Computed values

Task: estimate the DFT (r2SCAN) result for Cl substituting for I in AuI in Fddd (1 in 16) (remark: doubtful: it includes the strain energy of another functional's geometry).
Answer: ΔE_sub -0.3 eV

Task: estimate the MACE-MPA-0+D3(BJ) (machine-learned potential) result for Sn substituting for Si in AlSiCN in P3m1 (1 in 18).
Answer: ΔE_sub 3.5 eV

Task: estimate the r2SCAN+rVV10 result for an Au dopant on a Si site (Au_Si) (6-fold site) in benitoite-type BaSi4O9 (1 in every 8 substituted).
Answer: ΔE_sub 10.5 eV

Q: What does PET-OMat-S (machine-learned potential) give for an As dopant on a Se site (As_Se) (site 2 of 5) in Nb2Mo2S3Se5 in No. 156 (1 in every 15 substituted) (remark: doubtful: it includes the strain energy of another functional's geometry)?
A: The ΔE_sub is 1.1 eV.

Q: What does HSE06+D3(BJ) give for an I dopant on a S site (I_S) (site 4 of 4) in TaPt3S4Se4 in No. 156 (1 in every 12 substituted)?
A: The ΔE_sub is 0.4 eV.

Task: estimate the r2SCAN+D3(BJ) result for a Li dopant on a Cd site (Li_Cd) in double perovskite Ba2CdWO6 (1 in every 4 substituted) (remark: doubtful).
Answer: ΔE_sub 0.3 eV

Task: estimate the PET-OMat-S (machine-learned potential) result for a Cd dopant on an Ag site (Cd_Ag) (14-fold site) in Ca2ScAg3 in No. 123 (1 in every 12 substituted).
Answer: ΔE_sub 0.1 eV

Q: What does MACE-MPA-0 (machine-learned potential) give for a Co dopant on a Cu site (Co_Cu) in AuCuZn2 in No. 59 (1 in every 8 substituted)?
A: The ΔE_sub is 0.5 eV.

Q: What does hybrid DFT (HSE06) give for an Au dopant on a Pd site (Au_Pd) in Ti6PdIn in No. 200 (1 in every 4 substituted)?
A: The ΔE_sub is 0.0 eV.

Q: What does MACE-MPA-0 (machine-learned potential) give for a Cd dopant on a Ga site (Cd_Ga) in TiIrZnGa in No. 216 (1 in every 8 substituted)?
A: The ΔE_sub is 1.1 eV.

Task: estimate the DFT-PBEsol result for a Sn dopant on an As site (Sn_As) (next to 1 Cs, 3 K and 7 Rb) in CsRb3K2As2 in No. 156 (1 in every 8 substituted).
Answer: ΔE_sub 1.3 eV

Task: estimate the OFR2 result for an In dopant on a Sn site (In_Sn) (4-fold site) in La2Cu4AlSn3 in No. 21 (1 in every 9 substituted) (remark: doubtful: it includes the strain energy of another functional's geometry).
Answer: ΔE_sub 0.2 eV